| crystal | symmetry | theory | minimum first-shell coordination distance d<sub>min</sub> of Al [Å] | first-shell Al bond distance (max.) [Å] |
|---|---|---|---|---|
| InAlSb<sub>2</sub> | Cm, No. 8 | GGA-PBEsol | 2.647 | 2.696 |
| Co2AlBi | P21 | GGA-PBE | 2.405 | 2.771 |
| In<sub>4</sub>Ga<sub>3</sub>AlN<sub>8</sub> | Pm, No. 6 | GGA-PBE | 1.896 | 1.968 |
| Ga<sub>3</sub>Al<sub>3</sub>Sb<sub>3</sub>Bi<sub>2</sub>As | Cm, No. 8 | GGA-PBE | 2.505 | 2.776 |
| Y<sub>2</sub>Al<sub>3</sub>BN<sub>6</sub> | Cm, No. 8 | GGA-PBE | 1.853 | 2.016 |
| Al2B3N5 | C2 | GGA-PBEsol | 1.838 | 1.865 |
| Ni<sub>3</sub>Al<sub>4</sub> | C2/m, No. 12 | GGA-PBEsol | 2.375 | 2.487 |
| In3AlP4 | Cm | r²SCAN | 2.365 | 2.425 |
| Sc<sub>2</sub>InAlN<sub>4</sub> | P2/m, No. 10 | GGA-PBEsol | 2.130 | 2.173 |
| CoCuAl | Pm, No. 6 | GGA-PBE | 2.350 | 2.845 |
| Al<sub>4</sub>GaP<sub>4</sub>Sb | Cm, No. 8 | GGA-PBE | 2.377 | 2.651 |
| In<sub>3</sub>Al<sub>3</sub>Sb<sub>3</sub>PAs<sub>2</sub> | Cm, No. 8 | GGA-PBEsol | 2.412 | 2.689 |